Calculations on Al2 Ga1 In1 S6 (space group R3, #146) with HSEsol (remark: doubtful: it includes the strain energy of another functional's geometry) yield an energy of mixing from GaAlS3 and InAlS3 in the R3c structure of 4.810 meV/atom.